DFT results

compound  space group  case  theory  remark  result
rutile SnO2  P42/mnm  W on Sn's site, net spin 0 μB at charge +2 and 1 μB at charge +1  DD-r²SCAN  such barriers missed their lab check, and real ones can be far lower  classical electron capture barrier at charge +2 from the configuration coordinate diagram 0.10 eV; Marcus barrier for electron capture in charge state +2 0.10 eV; classical barrier for hole capture at charge state +1 (configuration-coordinate diagram) 0.65 eV; Marcus barrier for hole capture in charge state +1 0.60 eV
pair of neutral P and Rh atoms in vacuum  -  lowest electronic state found, head-on collision, by centre-of-mass energy  scalar-relativistic ωB97M-V  not checked against measurements  turning-point distance for a collision energy of 1000 eV 0.538 angstrom; turning-point distance for a collision energy of 3000 eV 0.3669 angstrom
amorphous InGaZnO4 of low density (5.53 g/cm³)  -  O atom (bonded to 1 In, 1 Ga and 1 Zn; 2.74 Å from the defect) at an O vacancy holding one H (charge -1; as H on metal; the missing O was bonded to 2 In and 1 Ga; nearest metals Ga at 2.0 Å, In at 2.6 Å, In at 2.9 Å, Ga at 2.9 Å and Zn at 3.3 Å)  HSE06 on r²SCAN geometries  such values missed their lab check; a learned potential made the glass; metals trap two of the electrons, and in HSE06 such forms are almost never as stable as charge +1  electric quadrupole coupling constant C_Q of the O-17 nucleus -3.55 MHz
amorphous oxide of In and Zn in the atomic ratio 1:2  -  Zn atom (bonded to 4 O at 1.92 to 2.13 Å), defect-free, quenched sample 2  r²SCAN with semicore states  such values missed their lab check; a learned potential made the glass  zinc-67 quadrupolar coupling C_Q 42.2 MHz
amorphous Si3N4 with 4.3 NH2 and 4.3 NH per nm²  -  reaction N-H* + Hf(MeCp)2Me2 → N-Hf(MeCp)2Me* + CH4 (Hf(MeCp)2Me2 = dimethylbis(methylcyclopentadienyl)hafnium), 2.33 nm² cell  r²SCAN+rVV10  one patch of a glass that a learned potential made; the slab has a lower form  partial charge of the reacting N atom at the transition state from Bader analysis -1.77 e; partial charge of the reacting H atom at the transition state from Bader analysis 0.36 e; partial charge of the reacting Hf atom at the transition state from Bader analysis 2.20 e; partial charge of the reacting C atom at the transition state from Bader analysis -0.40 e
Al-doped wurtzite Ga₀.₇₅Sc₀.₂₅N with Al on 25% of cation sites  -  stress-free, one quasi-random Ga24Sc12Al12N48 cell  r2SCAN  not checked against measurements  ε_11^S (static, ⊥ c) 9.98; ε_zz (static, z ∥ c) at constant strain 12.41
Y–O bond cleavage in Y(OH)F(H₂O)-OY(OH)₂(H₂O) (a cluster model of Y₂O₃) by HF in aqueous solution  -  3 further explicit waters, etchant at 1 mol/L, a path on which the metal first binds the new group  r²SCAN-D4/SMD//B3LYP-D4  this method missed its lab check; another path, with a much lower barrier, may be taken instead; the metal has fewer neighbors than in many solids, so may react far more easily than its film; the metal may hold too few waters; ωB97M-V's barriers on metals are below measured ones; forms with a further bridge, which can be much lower, were left out  Gibbs energy of activation at 25 °C taken as the largest increase from the reactants or any preceding minimum 39.6 kJ mol⁻¹; decadic logarithm of the Eyring–Polanyi rate per bond in s⁻¹ at 25 °C with etchant at 1 mol dm⁻³ 5.9
the reaction Al(CH3)Cl2* → Al(CH3)Cl* + Cl* on Rh(211)  -  -  r²SCAN+rVV10//rev-vdW-DF2  this method puts whole depositions too far uphill; the slab's lower magnetic state isn't used  reaction energy for separately adsorbed reactants and products -0.35 eV
Hf(OMe)4 adsorbed on amorphous SiO2 with 4.1 F per nm²  -  coverage 0.69 per nm², intact  HSE06-D3//r²SCAN+rVV10  not checked against measurements; one small patch, and a learned potential made the glass; counts from the monomer, though the vapour can be largely dimers; the surface is metastable, as it has a lower form; at best metastable, as a reacted form is lower in r2SCAN+rVV10  E_ad (negative values indicate attraction to the surface) -1.23 eV
the reaction Al(CH3)2* + TiF4* → Al(CH3)2F* + TiF3* on Al-terminated γ-TiAl(110)  -  -  rev-vdW-DF2  this method puts whole depositions too far uphill  reaction energy for separately adsorbed reactants and products 0.28 eV
reaction Ti(NH2)CpCl2* → Ti(HCl)Cp(NH)Cl* on N/Ti-terminated TiN(100)  -  -  r²SCAN+rVV10//rev-vdW-DF2  this method puts whole depositions too far uphill  reaction energy for separately adsorbed reactants and products 4.71 eV
RuO3 adsorbed on Ru(0001)  -  -  optB88-vdW//rev-vdW-DF2  the same calculation in rev-vdW-DF2 missed its lab check on binding energies  ΔG_ads (harmonic approximation, 200 °C, 10 Pa) -3.44 eV; ΔG_ads (harmonic approximation, 300 °C, 10 Pa) -3.15 eV; ΔG_ads (harmonic approximation, 400 °C, 10 Pa) -2.87 eV
aqueous conversion of [Fe(NH2OH)3(H2O)3]³⁺ (octahedral, sextet, ligand bound by 3 O on N, protonated at amine N ×3) to [Fe(NH2OH)3(H2O)3]³⁺ (octahedral, doublet, ligand bound by 3 O on N, protonated at amine N ×3)  -  ligand, in any protonation state: hydroxylamine  PBE0-D3(BJ)/SMD//B3LYP-D4 with no outer waters  not checked against measurements  ΔG° at 25 °C 97.8 kJ mol⁻¹
AlClF₂* on Al-terminated Al₃Ti(110)  -  -  detailed balance with unit sticking on optB88-vdW//rev-vdW-DF2  the same calculation in rev-vdW-DF2 missed its lab check on binding energies  log10(k_d/s⁻¹) for desorption at 200 °C -5.7; log10(k_d/s⁻¹) for desorption at 300 °C -1.7; log10(k_d/s⁻¹) for desorption at 400 °C 1.0
the gas-phase dissociative electron attachment e⁻ + SrBr2 → SrBr + Br⁻  -  -  B2GP-PLYP-D3(BJ)//ωB97X-D3(BJ)  not checked against measurements  0 K thermochemical threshold energy 0.98 eV
second transition state in the aqueous cleavage of the Si-O bond of Si(OH)2-O in the ring Si(OH)2O(Si(OH)2O)3 (a cluster model of SiO2) by OH⁻  -  3 further explicit waters, etchant at 1 mol/L, associative path; at this point: Si-O breaks  ωB97M-V/SMD//B3LYP-D4  -  Wiberg bond index (WBI) for the Si-O bond to the departing group 0.24; net atomic charge of the silicon centre from intrinsic atomic orbitals 1.90 e; IAO-derived partial atomic charge on the O being displaced -1.05 e
[Si(C₆H₄O₂)(OH)₃]⁻ anion in water  -  trigonal bipyramidal, singlet, ligand bound by 2 phenolic O; ligand, in any protonation state: catecholate  B3LYP-D4/C-PCM with 12 explicit outer waters  -  mean bond length from Si to the ligand's phenolic O 1.791 Å; Si–O(H) bond length (avg.) 1.693 angstrom; total number of HBs donated to the outer solvating waters 3; hydrogen-bond number N_HB (donor: outer waters, acceptor: solute) 7
amorphous oxide of In and Zn in the atomic ratio 2:1  -  Zn atom (bonded to 4 O; to 5 O without the defect; 3.92 Å from the defect) at an O vacancy (charge +2; the missing O was bonded to 3 In; nearest metals In at 2.1 Å, In at 2.6 Å, In at 3.4 Å, In at 3.5 Å and In at 3.5 Å)  r2SCAN  not checked against measurements; a learned potential made the glass; without the cell's charged background, about 0.2 eV higher per unit of positive charge; with the core hole its sign may differ  initial-state chemical shift of the Zn 1s binding energy from its mean in the defect-free film -0.32 eV; initial-state contribution to the Zn 1s binding energy shift, referenced to the same atom with no defect present 0.17 eV
clean (110) surface of molybdenum  -  inhibitor layer of butyltrihydroxysilane (bound by Si(nBu)(OH)3 → SiC4H11O3* + ½ H2), 1.54 nm² cell  rev-vdW-DF2//r²SCAN+rVV10  r2SCAN+rVV10 missed its lab check on layers' densities and losses; its electronic state is in doubt  saturated surface coverage, with filling stopped when sites run out or the energy gain per further molecule is more than 1.7 eV below that of the first 5.2 molecules per nm²
porous OSG (SiCOH) with CH3/Si = 2/3 (Si₂₇C₁₈O₄₅H₅₄ cell)  -  reaction Si-O + HF → Si-F + H-O of one molecule with one Si-O bond, at one 1.63 Å bond picked for a low product, with the attacked Si bonded to 3 O and 1 C, and the leaving O to 2 Si at an angle of 138° to the bond  r²SCAN+rVV10  the glass is a bond-switching model  ZPVE contribution to the reactant-complex energy (w.r.t. the infinitely separated molecule and glass) 0.07 eV; change in zero-point energy on reaction (from the free molecule and the empty glass) 0.10 eV
the gas-phase reaction AlH2I → AlI + H2  -  -  transition-state theory on r²SCAN-D4//PBE0-D3(BJ) with Lindemann falloff  the same calculation in ωB97M-V missed its lab check on main-group rates; the program warned about an electronic state  log₁₀ of the unimolecular rate constant k_uni (s⁻¹) at 300 °C in 100 Pa of N₂ -13.7
polar orthorhombic (Pca21) ZrO2 with Mg on 3.12% of the cation sites and compensating vacancies on 1.56% of the O sites  -  (001) film at -3% biaxial strain, one quasi-random Zr31MgO63 cell, uniform polarization reversal through the tetragonal structure  r2SCAN  the same calculation in r2SCAN+rVV10 missed its lab check; real films switch at far lower fields  ideal coercive field from the steepest point of the switching energy profile, forward 9.2 MV/cm; intrinsic coercive field for backward switching, from the steepest slope of the energy path 7.7 MV/cm
bilayer of α-In2Se3-type Ga2S3 (fourfold side down) with its upper layer shifted 7/12 of the cell's long diagonal from AbBcA AbBcA stacking  -  sites lettered from the bottom, anions in capitals, AbBcA BcCaB is at 1/3  r²SCAN+rVV10  not checked against measurements  energy relative to AbBcA BcCaB stacking 8.22 meV per unit cell; vdW gap d_vdW (atomic plane to atomic plane) 3.232 angstrom; ΔV (top vacuum − bottom vacuum) -3155.7 mV
Ga₂Se₃ (monolayer, structure type α-In₂Se₃)  -  relaxed from a polar start, fourfold metal below and sixfold above  LDA  not checked against measurements  in-plane lattice parameter a 3.736 angstrom; out-of-plane distance Δz between the two surface atomic planes 6.26 angstrom; height of the middle anion above the metals' mean 0.375 Å; out-of-plane dipole moment per unit area P_2D (positive upward) -10.70 pC/m; voltage of the top-side vacuum with respect to the bottom-side vacuum -1.208 V
reaction InCl₃(g) + e⁻ → InCl₂⁻(g) + Cl(g)  -  -  CCSD(T)//ωB97X-D3(BJ)  not checked against measurements  0 K thermochemical threshold energy 0.32 eV
polar orthorhombic zirconium(IV) oxide  -  vanadium atom occupying a zirconium lattice site  r2SCAN  -  V local moment for q = -2 (PAW sphere) 2.52 μ_B
extra Ba atom in organosilicate glass (SiCOH) whose bridges are one-quarter CH₂  -  mean over cells' lowest sites  PBEsol on r²SCAN geometries  not checked against measurements; the glass is a bond-switching model  transition level ε(+2/0) measured from the VBM 3.02 eV
hydroxylated monoclinic HfO2(-111), with 2.3 terminal OH and 2.3 bridging OH per nm²  -  reaction O-H* + TaCl5 → O-TaCl4* + HCl (first ligand exchange), 1.31 nm² cell  r²SCAN+rVV10  not checked against measurements  ΔE_rxn from the separated reactants to the separated products, at the most favourable site found -2.11 eV
uncovered W(110) surface  -  reaction OMe* + H* → MeOH (ligand's removal by adsorbed hydrogen; following MeOH → OMe* + H*), 1.13 nm² cell  rev-vdW-DF2//r²SCAN+rVV10  not checked against measurements  E_a 1.78 eV; E_b,rev referenced to the adsorbed products 0.19 eV; overall activation energy, largest rise from any state to a later one, with desorption included 2.35 eV
bixbyite diindium trioxide  Ia3̄  point defect Ir_In, in its lowest form at each charge  HSE06  not checked against measurements  relaxation volume in charge state +2 with the Fermi level at the valence band maximum -3.2 Å³; relaxation volume in charge state +2 with the Fermi level at the conduction band minimum 8.6 Å³
AA-stacked bilayer MoS₂ (parallel, AbA AbA)  -  at +2% biaxial strain, sites lettered from the bottom, anions in capitals  HSE06-D3(BJ) on r²SCAN+rVV10 geometries  not checked against measurements; sensitive to the layer spacing, which this method didn't relax  stacking energy relative to AbA BcB 121.03 meV per unit cell
GaN (P63mc) with Ge on 6.25% of the Ga sites (2.7×10²¹ cm⁻³)  -  periodic array of neutral dopants, at the undoped r2SCAN lattice, no spin-orbit coupling  TASK on r²SCAN geometries  not checked against measurements  ΔE_VBM (doped minus undoped, host cores aligned) -0.078 eV; VBM spectral weight 92 %; Ge share of the VB edge 0.3 %; shift of the conduction band minimum on doping, referenced to the host atomic cores -0.323 eV; unfolded spectral weight of the conduction band minimum 94 %; Ge-projected weight of the conduction-band edge 7.7 %